{"compound": "tetragonal GeP", "space_group": "I4mm", "method": "r²SCAN", "density of states within about 0.4 eV of the Fermi level [states/eV per atom]": 0.196}